Al1 As1 In2 P2 (space group P3m1, no. 156), silicon-for-phosphorus substitution (Si_P) (next to 3 Al and 1 In), site fraction 1/8
functional: RPBE+D3
remark: doubtful: it includes the strain energy of another functional's geometry
substitution energy: 1.81 eV

HfTiC2 (space group P4/mmm)
functional: PBEsol
volume: 11.2 Å³/atom